Within HSE, In₂Ag₂Cu₄Au in No. 12 (remark: doubtful: the cell and its end members may not have kept one structure) is found to have a mixing energy relative to AuAg₆In₂ and AuCu₆In₂ in the C2/m structure of 21.82 meV atom⁻¹.
Within HSE, MgNiO3 in R-3 is found to have a computed largest gap near E_F of 2.988 eV and a computed HOMO-LUMO energy gap ΔE_HL of 2.988 eV.
ThSi2-type YSi₂ was studied in rev-vdW-DF2, where its density of electronic states g(E) within roughly 0.4 eV on either side of the Fermi level equals 0.457 states/eV per atom.
Tellurium replacing arsenic (Te_As) in SnRb₂As₂ in No. 72 (1 in 12) was studied in HSE, where its substitution energy E_sub equals -0.13 eV.